DFT results

r2SCAN+rVV10 predicts that a hexagonal wurtzite Al0.67Sc0.33N(0001) slab between the Ti-terminated (111) surfaces of two TiN electrodes shorted together (8 cation planes thick, ordered alloy with zigzag chains of the rarer cation, rock-salt TiN strained to fit the film, abrupt single-domain model, with Pt in place of the metal of the electrode's first plane at its top interface, polarized away from the top interface, at the interface that the polarization points toward) (remark: not checked against measurements; the electrode is strained by up to 5.6%; an electrode reconstructed) has a Sc(film)–Ti(electrode) contacts per unit interface area of 25.3 per nm², a closest Sc(film)···Ti(electrode) contact of 2.79 Å, a mean separation of film Sc and electrode Ti atoms in contact across the interface of 3.69 Å, an Al(film)–Ti(electrode) contacts per unit interface area of 21.7 per nm², a closest Al(film)···Ti(electrode) contact of 2.99 Å and a mean separation of film Al and electrode Ti atoms in contact across the interface of 3.01 Å.
r2SCAN+rVV10 gives a shorted capacitor of wurtzite Al0.86Sc0.14N (0001) between Ti(0001) electrodes (8 cation planes thick, ordered alloy with zigzag chains of the rarer cation, hcp Ti strained to fit the film, single domain, at the interface that the polarization points away from) (remark: not checked against measurements; an interface reacted) a Sc(film)–Ti(electrode) contacts per unit interface area of 8.2 per nm², a closest Sc(film)···Ti(electrode) contact of 2.81 Å and a mean separation of film Sc and electrode Ti atoms in contact across the interface of 3.25 Å.